Calculated properties

[MACE-MPA-0 (machine-learned potential)] CdS in P-6m2 (remark: doubtful: it includes the strain energy of another functional's geometry): relative energy vs. the wurtzite polymorph = 282.1 meV/atom
[WC] zinc-blende GaN: relative energy vs. the wurtzite polymorph = 5.27 meV/atom
[r²SCAN] zinc-blende BP in F-43m: relative energy vs. the wurtzite polymorph = -13.89 meV/atom
[PET-OMAD-S (machine-learned potential)] B1 InN: relative energy vs. the wurtzite polymorph = 162.6 meV/atom
[Stillinger-Weber (force field)] 15R-ZnS in R3m: relative energy vs. the wurtzite polymorph = 0.00 meV/atom
[SevenNet-0+D3(BJ) (machine-learned potential)] rock-salt AlN: relative energy vs. the wurtzite polymorph = 93.06 meV/atom
[r²SCAN+D3(BJ)] rock-salt ZnO in Fm-3m (remark: doubtful: it includes the strain energy of another functional's geometry): relative energy vs. the wurtzite polymorph = 92.57 meV/atom
[GFN1-xTB (tight binding)] zinc-blende AlP: relative energy vs. the wurtzite polymorph = -5.15 meV/atom
[r²SCAN+rVV10] CdTe in P3m1 (remark: doubtful: it includes the strain energy of another functional's geometry): relative energy vs. the wurtzite polymorph = 321.8 meV/atom